DFT results

At the r²SCAN+rVV10 level, a surface P atom (bonded to H and 3 In; 0.4 Å below the adsorbate-free surface's top heavy atom) beside the adsorbed product of the step NH3 → NH2* + H* (NH3 dissociates at a bond to H) on bare InP(110) (coverage 0.68 per nm²) (remark: the product may have lower forms) shows a P-H bond distance of 1.42 angstrom, a P-In bond length (min) of 2.53 angstrom and a distance from P to its farthest bonded In neighbor of 2.66 angstrom.